{"compound": "FePd3Cu3Al", "space_group": "P-4m2, #115", "method": "GGA-PBEsol", "density of states within about 0.2 eV of the Fermi level [states/eV per atom]": 0.602, "spin polarisation near the Fermi level [%]": -61.36, "largest spin moment on one atom [μB]": 3.077}
{"compound": "SrAu5", "space_group": "P6/mmm, #191", "method": "GGA-PBEsol", "remark": "doubtful", "density of states within about 0.2 eV of the Fermi level [states/eV per atom]": 0.398}
{"compound": "InPbTe", "space_group": "R-3m, #166", "system": "external pressure of 4.5 GPa", "method": "rev-vdW-DF2", "density of states within about 0.2 eV of the Fermi level [states/eV per atom]": 0.226}
{"compound": "CuPdNiZn", "space_group": "F-43m, #216", "method": "DFT-LDA", "remark": "doubtful", "density of states within about 0.2 eV of the Fermi level [states/eV per atom]": 0.245}
{"compound": "CuInSn", "space_group": "I4mm, #107", "method": "AM05", "density of states within about 0.2 eV of the Fermi level [states/eV per atom]": 0.417, "mean Fermi velocity [10⁵ m/s]": 10.82}
{"compound": "Ti2NBr", "space_group": "P-6m2, #187", "method": "WC", "density of states within about 0.2 eV of the Fermi level [states/eV per atom]": 0.637, "mean Fermi velocity [10⁵ m/s]": 2.528}
{"compound": "BaSi", "space_group": "Cmcm", "method": "GGA-PBEsol", "density of states within about 0.2 eV of the Fermi level [states/eV per atom]": 0.348, "mean Fermi velocity [10⁵ m/s]": 3.310, "Drude plasma energy (mean over directions) [eV]": 2.056, "resistivity times mean free path, ρλ (mean over directions) [10⁻¹⁶ Ω m²]": 48.72}
{"compound": "WMoSi4", "space_group": "C2/m, #12", "system": "under uniaxial strain of -1.5% in the [001] direction", "method": "DFT-LDA", "density of states within about 0.2 eV of the Fermi level [states/eV per atom]": 0.091}
{"compound": "Li2NF", "space_group": "P-6m2", "method": "r²SCAN+D3(BJ)", "density of states within about 0.2 eV of the Fermi level [states/eV per atom]": 0.105}
{"compound": "WZrS4", "space_group": "P-6m2, #187", "system": "+3% (0001) biaxial strain", "method": "DFT-LDA", "remark": "doubtful: the k-mesh, or the interpolation on it, may be too coarse", "density of states within about 0.2 eV of the Fermi level [states/eV per atom]": 0.197}
{"compound": "ScGaAl2Sb4", "space_group": "P4/mmm, #123", "method": "GGA-PBEsol", "density of states within about 0.2 eV of the Fermi level [states/eV per atom]": 0.507}
{"compound": "AlCu", "space_group": "Pm-3m, #221", "method": "PBE+D3", "density of states within about 0.2 eV of the Fermi level [states/eV per atom]": 0.318, "mean Fermi velocity [10⁵ m/s]": 9.126}
{"compound": "L12 Pd3Fe", "space_group": "Pm-3m, #221", "method": "r²SCAN+rVV10", "density of states within about 0.2 eV of the Fermi level [states/eV per atom]": 0.622, "mean Fermi velocity [10⁵ m/s]": 3.855, "spin polarisation near the Fermi level [%]": -48.39, "largest spin moment on one atom [μB]": 3.524, "experiment": "ordered moment = 2.7 μB (Cu3Au type, for Fe)"}
{"compound": "Zr4CrC2N3", "space_group": "I4/mmm, #139", "method": "r²SCAN", "density of states within about 0.2 eV of the Fermi level [states/eV per atom]": 0.239, "spin polarisation near the Fermi level [%]": 5.57, "largest spin moment on one atom [μB]": 3.059}
{"compound": "BaMoS3", "space_group": "P6_3/mmc, #194", "method": "GGA-PBEsol", "density of states within about 0.2 eV of the Fermi level [states/eV per atom]": 0.416, "spin polarisation near the Fermi level [%]": 66.39, "largest spin moment on one atom [μB]": 1.023}
{"compound": "HfW2CN2", "space_group": "P3m1", "system": "on the lattice of HfNb2CN2", "method": "r²SCAN", "density of states within about 0.2 eV of the Fermi level [states/eV per atom]": 0.483}
{"compound": "MnPtNi", "space_group": "P3m1, #156", "system": "at the lattice parameters of MnFeNi", "method": "GGA-PBE", "density of states within about 0.2 eV of the Fermi level [states/eV per atom]": 1.206, "mean Fermi velocity [10⁵ m/s]": 3.503}
{"compound": "Cd2HfZrO6", "space_group": "P4/mmm", "method": "GGA-PBEsol", "remark": "doubtful", "density of states within about 0.2 eV of the Fermi level [states/eV per atom]": 0.075}
{"compound": "NbIr", "space_group": "Pmma", "method": "r²SCAN", "density of states within about 0.2 eV of the Fermi level [states/eV per atom]": 0.917, "mean Fermi velocity [10⁵ m/s]": 4.271}
{"compound": "B2 MgY", "space_group": "Pm-3m", "method": "r²SCAN", "density of states within about 0.2 eV of the Fermi level [states/eV per atom]": 1.164, "mean Fermi velocity [10⁵ m/s]": 3.503}
{"compound": "CaZrPd4P4", "space_group": "C2/m, #12", "method": "GGA-PBEsol", "density of states within about 0.2 eV of the Fermi level [states/eV per atom]": 0.342}
{"compound": "ZrBrCl", "space_group": "P4/nmm, #129", "method": "GGA-PBEsol", "density of states within about 0.2 eV of the Fermi level [states/eV per atom]": 1.545}
{"compound": "PtNi3SiGe3", "space_group": "Pm, #6", "method": "DFT-LDA", "density of states within about 0.2 eV of the Fermi level [states/eV per atom]": 0.327}
{"compound": "C54 TiSi2", "space_group": "Fddd", "system": "+2.25% biaxial strain in the (001) plane", "method": "PW91", "density of states within about 0.2 eV of the Fermi level [states/eV per atom]": 0.373}
{"compound": "MgSiBi2", "space_group": "P3m1, #156", "method": "GGA-PBEsol", "density of states within about 0.2 eV of the Fermi level [states/eV per atom]": 0.459, "mean Fermi velocity [10⁵ m/s]": 3.548}
{"compound": "FeCoNi", "space_group": "Imm2, #44", "method": "BLYP", "density of states within about 0.2 eV of the Fermi level [states/eV per atom]": 1.165, "mean Fermi velocity [10⁵ m/s]": 2.402, "spin polarisation near the Fermi level [%]": -74.26, "largest spin moment on one atom [μB]": 2.634}
{"compound": "Bi2Pd", "space_group": "I4/mmm, #139", "method": "LDA (VWN)", "density of states within about 0.2 eV of the Fermi level [states/eV per atom]": 0.398, "mean Fermi velocity [10⁵ m/s]": 8.920}
{"compound": "In2SbBr", "space_group": "P-6m2, #187", "system": "external pressure of 3 GPa", "method": "PBE+D4", "density of states within about 0.2 eV of the Fermi level [states/eV per atom]": 0.384}
{"compound": "rhombohedral Bi", "space_group": "R-3m", "system": "at 3 GPa", "method": "DFT-LDA", "remark": "doubtful", "density of states within about 0.2 eV of the Fermi level [states/eV per atom]": 0.067}
{"compound": "VN", "space_group": "P63/mmc", "method": "r²SCAN", "density of states within about 0.2 eV of the Fermi level [states/eV per atom]": 0.447, "mean Fermi velocity [10⁵ m/s]": 2.788}
{"compound": "Ag (metallic silver)", "method": "DFT-LDA", "density of states within about 0.2 eV of the Fermi level [states/eV per atom]": 0.263, "mean Fermi velocity [10⁵ m/s]": 14.20}
{"compound": "Fe5Co3Ni2", "space_group": "P4/mmm, #123", "method": "WC", "density of states within about 0.2 eV of the Fermi level [states/eV per atom]": 1.016, "spin polarisation near the Fermi level [%]": -72.23, "largest spin moment on one atom [μB]": 2.728}